Computed values

Q: What does PBEsol give for MnFe3Co2Ni2 (space group Amm2) (at 10 GPa)?
A: The maximum distance from Fe to its first-shell neighbors is 2.456 Å and the volume change is -4.411 %.

Task: estimate the r2SCAN result for MnFeCo3Ni3 (space group Cccm, #66) (-2% equibiaxial strain in (001)).
Answer: maximum distance from Fe to its first-shell neighbors 2.528 Å and strain component in the direction normal to (001) 2.648 %

Task: estimate the r2SCAN result for Fe3Pd3Mn2 (space group Pmmm, #47) (+0.8% equibiaxial strain in (001)) (remark: not the ground state).
Answer: maximum distance from Fe to its first-shell neighbors 2.852 Å and strain component in the direction normal to (001) -0.840 %

Task: estimate the PBEsol result for Fe5Al3 (space group Cmmm, #65) ([001] axis strained uniaxially by +1.5%).
Answer: maximum distance from Fe to its first-shell neighbors 2.905 Å and mean ε_trans -0.347 %

Task: estimate the PBEsol result for Ce2FeGe4 (space group Amm2) (-2% uniaxial strain along [100]).
Answer: maximum distance from Fe to its first-shell neighbors 2.358 Å and mean ε_trans 0.529 %

Q: What does HSE06+D3 give for C5FeO5 (space group C2/c, #15) (under 8 GPa pressure)?
A: The maximum distance from Fe to its first-shell neighbors is 1.773 Å and the volume change is -26.14 %.

Task: estimate the PBEsol result for CaEuFe4Si4 (space group Cmmm, #65) (-1% equibiaxial strain in (010)).
Answer: maximum distance from Fe to its first-shell neighbors 2.257 Å and strain component in the direction normal to (010) 1.223 %

Q: What does r2SCAN give for Ti3NbFe (space group C2/m) (at 6 GPa)?
A: The maximum distance from Fe to its first-shell neighbors is 2.580 Å and the volume change is -3.695 %.

Q: What does r2SCAN give for Fe11Si (space group Cmmm, #65) (under 6 GPa pressure)?
A: The maximum distance from Fe to its first-shell neighbors is 2.460 Å and the volume change is -3.051 %.

Q: What does r2SCAN give for Ti4Ru2Fe4Ir2Zn3Ga (space group Fmm2) (at 2 GPa) (remark: doubtful)?
A: The maximum distance from Fe to its first-shell neighbors is 2.641 Å and the volume change is -1.196 %.

Task: estimate the PBEsol result for VFe2Pt2 (space group C2/m, #12) ([010] axis strained uniaxially by +2%) (remark: doubtful).
Answer: maximum distance from Fe to its first-shell neighbors 2.712 Å and mean ε_trans -0.788 %

Q: What does PBEsol give for Cu3Fe2Co (space group Pm, #6) (under 4 GPa pressure)?
A: The maximum distance from Fe to its first-shell neighbors is 2.606 Å and the volume change is -2.115 %.

Task: estimate the PBEsol result for Ti5MoFe6 (space group Immm, #71) ([100] axis strained uniaxially by +2.4%).
Answer: maximum distance from Fe to its first-shell neighbors 2.569 Å and mean ε_trans -0.764 %

Task: estimate the HSE06+D3 result for C14H8Fe2N6O4S4 (space group P-1, #2) (under 2 GPa pressure).
Answer: maximum distance from Fe to its first-shell neighbors 1.758 Å and volume change -12.27 %

Q: What does PBEsol give for FePd4Ni4 (space group C2/m, #12) (+1% equibiaxial strain in (100))?
A: The maximum distance from Fe to its first-shell neighbors is 2.697 Å and the strain component in the direction normal to (100) is -0.756 %.

Task: estimate the PBEsol result for Fe2Pt3Ni2 (space group Cm) (-1% biaxial strain in the (010) plane).
Answer: maximum distance from Fe to its first-shell neighbors 2.742 Å and strain component in the direction normal to (010) 0.862 %

Task: estimate the r2SCAN result for Y2Fe2In (space group Cmmm, #65) (+1.6% equibiaxial strain in (010)).
Answer: maximum distance from Fe to its first-shell neighbors 2.112 Å and strain component in the direction normal to (010) -1.596 %

Task: estimate the PBEsol result for Fe5Ge2 (space group Ibam, #72) (+2% equibiaxial strain in (001)).
Answer: maximum distance from Fe to its first-shell neighbors 2.913 Å and strain component in the direction normal to (001) -2.121 %

Task: estimate the PBEsol result for triiron tetraselenide (Fe3Se4) (space group C2/m, #12) ([100] axis strained uniaxially by -1%).
Answer: maximum distance from Fe to its first-shell neighbors 3.002 Å and mean ε_trans 0.146 %

Task: estimate the PBEsol result for CaFeSi2 (space group Cmcm, #63).
Answer: maximum distance from Fe to its first-shell neighbors 2.347 Å

Q: What does r2SCAN give for MnFe3Pd3Ni (space group Pmm2, #25) (under 4 GPa pressure)?
A: The maximum distance from Fe to its first-shell neighbors is 2.841 Å and the volume change is -2.173 %.

Task: estimate the PBEsol result for FePt5 (space group C2/m, #12) (-1% equibiaxial strain in (100)).
Answer: maximum distance from Fe to its first-shell neighbors 2.720 Å and strain component in the direction normal to (100) 1.240 %

Q: What does PBEsol give for Ag2FeSnS4 (space group Fmm2, #42) (-1% equibiaxial strain in (001))?
A: The maximum distance from Fe to its first-shell neighbors is 2.243 Å and the strain component in the direction normal to (001) is 1.353 %.

Task: estimate the r²SCAN+rVV10 result for FeGe2F6 (space group P-1, #2) (-3% equibiaxial strain in (001)).
Answer: maximum distance from Fe to its first-shell neighbors 2.089 Å

Task: estimate the r2SCAN result for Rh2O3(II)-type diiron trioxide (-1.5% equibiaxial strain in (100)).
Answer: maximum distance from Fe to its first-shell neighbors 2.215 Å and strain component in the direction normal to (100) 1.743 %

Q: What does PBEsol give for MnFe5CoNi (space group Immm)?
A: The maximum distance from Fe to its first-shell neighbors is 2.424 Å.

Q: What does r2SCAN give for WFeB2 (space group Pnma) (-1% uniaxial strain along [001])?
A: The maximum distance from Fe to its first-shell neighbors is 2.053 Å and the mean ε_trans is 0.268 %.

Q: What does PBEsol give for triiron boride (Fe3B) (space group Pnma, #62) (+2% equibiaxial strain in (010))?
A: The maximum distance from Fe to its first-shell neighbors is 2.119 Å and the strain component in the direction normal to (010) is -1.315 %.

Q: What does PBEsol give for Y2FeC (space group Immm) (+1% biaxial strain in the (001) plane)?
A: The maximum distance from Fe to its first-shell neighbors is 1.834 Å and the strain component in the direction normal to (001) is -1.126 %.

Task: estimate the r2SCAN result for FeCo2B (space group Pnma, #62) (-1.2% equibiaxial strain in (010)).
Answer: maximum distance from Fe to its first-shell neighbors 2.124 Å and strain component in the direction normal to (010) 1.092 %

Q: What does PBEsol give for Fe3CoMn2 (space group C2/m, #12) (+0.8% equibiaxial strain in (001)) (remark: doubtful)?
A: The maximum distance from Fe to its first-shell neighbors is 2.487 Å and the strain component in the direction normal to (001) is -0.555 %.

Q: What does r2SCAN give for Fe3Ni7 (space group C2/m) (+3% biaxial strain in the (001) plane)?
A: The maximum distance from Fe to its first-shell neighbors is 2.700 Å and the strain component in the direction normal to (001) is -2.165 %.